DFT results

## periclase (MgO), B incorporated on the O sublattice
r2SCAN with HSE06 band edges results
remark: an unsure finite-size correction; such peaks were too low in GaN
vertical emission energy for radiative electron capture by the +4 state: 3.45 eV

## amorphous TiO2 surface with an OH density of 4.1 nm⁻², bis(dimethylamino)dimethylsilane adsorbed, surface cell area 1.46 nm², p = 10 Pa
transition-state theory on ωB97M-V//r2SCAN+rVV10 results
remark: not checked against measurements; one patch of a glass that a learned potential made
log10 θ_eq of the intact molecule at 250 °C, neglecting reactions: -4.7